DFT results

With hybrid DFT (HSE06), we obtain for HfPb2GeO8 (Cmm2, #35) a calculated minimum vertical band gap of 1.772 eV.